Simulation summary

MgZn2Se2Te [No. 156], cell parameters taken from CdZn2Se2Te by PBE0 => theoretical min. direct gap 2.469 eV
wurtzite BP [No. 186] by HSE03 => theoretical VBM–CBM gap 1.54 eV; vs experiment: BP (adamantine, F-43m): band gap 2.0 eV (300 K)